HSE06 predicts that YLaAl2Si2 in P-3m1 (on the lattice of CaLaAl2Si2) has a calculated Eg of 0.00 eV. HLE17 predicts that Mg2Zn3S4Te in R3m has a calculated Eg of 1.04 eV. r2SCAN gives cadmium zirconate (CdZrO3) in #62 a calculated Eg of 3.21 eV. optB86b-vdW gives VW in Cmmm a calculated Eg of 0.00 eV. HSE06 gives ScIn2N3 in #164 (-1.5% biaxial strain in the (0001) plane, other dimensions held) a calculated Eg of 2.39 eV. MGGAC predicts that zinc-blende AlP in F-43m has a calculated Eg of 2.39 eV. In the lab, it shows a band gap of 2.43 eV. SCAN+rVV10 predicts that Pt9Al2Ga in #164 has a calculated Eg of 0.00 eV. HSE06 predicts that ordered In0.625Ga0.375Sb in #119 has a calculated Eg of 0.32 eV. evGW0@r²SCAN gives TaMnCoAl in #216 (at 3 GPa) a calculated Eg of 0.26 eV. LAK predicts that InCl2Br in #12 (+1.5% shear strain between [010] and [001]) has a calculated Eg of 4.01 eV. DD-r²SCANH predicts that SiH3I in #31 has a calculated Eg of 6.56 eV. LDA predicts that BeIn2SnAs2P2 in #5 (at 2 GPa) has a calculated Eg of 0.62 eV. HSE06 gives AlB5N6 in #156 (+1.5% biaxial strain in the (0001) plane) a calculated Eg of 5.16 eV. r²SCAN-L gives Cu2SnTe3 in #44 (+1.6% biaxial strain in the (001) plane, other dimensions held) a calculated Eg of 0.00 eV. LDA predicts that lanthanum orthotantalate (LaTaO4) in #36 has a calculated Eg of 3.28 eV. HSE06 predicts that GaAl4As2Bi3 in I-4m2 (on the lattice of GaAl4As2Sb3) has a calculated Eg of 0.97 eV.